First-principles data

compound & symmetry & system & theory & WF [eV] \\
\hline
MgPt₂Al & P4/mmm & (1 0 2) face & r2SCAN & 4.67 \\
CeIrSi & P2₁3 & (1 0 0) face & r2SCAN & 3.47 \\
pyrite-type RhTe₂ & - & (1 1 0) face & r2SCAN & 4.82 \\
SmMg₂Pt & Cmcm & (1 3 0) face & r2SCAN & 3.50 \\
Sc3Se2S2 & C2/m & (201) surface & r2SCAN+rVV10 & 4.10 \\
Mn₄C & Pm3̄m & (3 1 0) face & r2SCAN & 4.10 \\
Sc₄GeS₂ & Cmcm & (0 2 3) face & r2SCAN & 3.13 \\
AgTe₂ & C2/m & (1 1 1) face & r2SCAN+rVV10 & 4.69 \\
HfTi₃ & P6/mmm & (404̄1) face & r2SCAN+rVV10 & 3.36 \\
Mg₆GaGe₂ & Immm & (0 0 1) face & r2SCAN & 4.08 \\
Mn₃Ir & P6₃/mmc & (202̄1) face & r2SCAN & 4.42 \\
HoNiGe₃ & Cmmm & (1 3 1) face, non-spin-polarized & r2SCAN & 4.11 \\